Calculated properties

## F-terminated m-ZrO2(-111) (18.0 F nm⁻²), reaction Zr* + 4 F* + 2 HBr(g) → Zr vacancy + ZrF2Br2(g) + 2 HF(g) at a top Zr atom (originally bonded to 6 F; already out on the surface, 6.4 Å from its lattice site), reconstructed surface, 1.33 nm² cell
HSE06-D3(BJ)//r²SCAN+rVV10 results
remark: r2SCAN+rVV10 missed its lab check on which materials etch; the surface has many rebuilt forms, and lower ones may exist; the surface is metastable, as it has a lower form
energy change of the overall reaction per etched atom: 2.70 eV

## amorphous AlF3, reaction Al* + 3 F* + NH3(g) → Al vacancy + AlF3(NH3)(g) at a top Al atom (originally bonded to 5 F), 1.39 nm² cell
HSE06-D3(BJ)//r²SCAN+rVV10 results
remark: not checked against measurements; one site of one small amorphous model
energy change of the overall reaction per etched atom: 2.11 eV